{"compound": "RbSbF5", "space_group": "P1", "system": "(1-11) surface", "method": "r2SCAN+rVV10", "E_surf [J/m^2]": 0.2}
{"compound": "monoclinic Sn4Nd2La3(100)", "space_group": "P21/c", "method": "r2SCAN+rVV10", "E_surf [J/m^2]": 1.0}
{"compound": "Na2Cr2O7", "space_group": "P-1", "system": "(001) surface, no spin", "method": "DFT (r2SCAN)", "E_surf [J/m^2]": 0.2}
{"compound": "C6ON4", "space_group": "P21/c", "system": "(21-3) surface", "method": "r2SCAN+rVV10", "E_surf [J/m^2]": 0.2}
{"compound": "triclinic VS2Cl2(001)", "space_group": "P-1", "method": "r2SCAN+D4", "E_surf [J/m^2]": 0.1}
{"compound": "tetragonal GaCd2AgS4(101)", "space_group": "I-42m", "method": "r2SCAN+rVV10", "E_surf [J/m^2]": 0.6}
{"compound": "hexagonal MgBi2Ba3O9(10-10)", "space_group": "P63/mmc", "method": "r2SCAN+rVV10", "E_surf [J/m^2]": 1.2}
{"compound": "cubic Nb3Sb2Te5(211)", "space_group": "I-43m", "method": "r2SCAN+rVV10", "remark": "may be polar", "E_surf [J/m^2]": 1.1}
{"compound": "glaserite-type V2YK3O8(01-12)", "method": "DFT (r2SCAN)", "E_surf [J/m^2]": 0.5}
{"compound": "tetragonal PtFe4(001)", "space_group": "I4/m", "method": "DFT (r2SCAN)", "E_surf [J/m^2]": 2.4}
{"compound": "triclinic Ti3MnNd3NaO12(1-12)", "space_group": "P1", "method": "DFT (r2SCAN)", "E_surf [J/m^2]": 1.2}
{"compound": "hexagonal CdS(11-20)", "space_group": "P63mc", "method": "r2SCAN+rVV10", "E_surf [J/m^2]": 0.6}
{"compound": "monoclinic Ga2Ag2SeS3(11-1)", "space_group": "C2", "method": "DFT (r2SCAN)", "E_surf [J/m^2]": 0.4}
{"compound": "B33 PdZr(010)", "method": "DFT (r2SCAN)", "E_surf [J/m^2]": 1.6}
{"compound": "cubic Zn3Zr3O(211)", "space_group": "Fd-3m", "method": "DFT (PBEsol)", "E_surf [J/m^2]": 1.8}
{"compound": "spinel CdY2Se4(111)", "space_group": "Fd-3m", "method": "DFT (r2SCAN)", "E_surf [J/m^2]": 0.6}
{"compound": "cubic AgCu7(100)", "space_group": "Fm-3m", "method": "DFT (r2SCAN)", "E_surf [J/m^2]": 1.5}
{"compound": "trigonal Bi2Sc3P(10-12)", "space_group": "P-3m1", "method": "DFT (r2SCAN)", "E_surf [J/m^2]": 0.6}
{"compound": "tetragonal PbNiMg4(102)", "space_group": "P4/nbm", "system": "nonmagnetic calculation", "method": "DFT (r2SCAN)", "E_surf [J/m^2]": 0.7}
{"compound": "orthorhombic AlFe2Th(001)", "space_group": "Pmma", "method": "DFT (r2SCAN)", "E_surf [J/m^2]": 1.1}
{"compound": "WC-type VN(21-31)", "method": "DFT (r2SCAN)", "E_surf [J/m^2]": 3.5}
{"compound": "tetragonal Ti3MgN4(100)", "space_group": "I4/mmm", "method": "r2SCAN+rVV10", "E_surf [J/m^2]": 1.7}
{"compound": "orthorhombic ZnDyKSe3(010)", "space_group": "Cmcm", "method": "r2SCAN+rVV10", "E_surf [J/m^2]": 0.4}
{"compound": "orthorhombic perovskite RuCaO3(010)", "method": "DFT (r2SCAN)", "E_surf [J/m^2]": 1.4}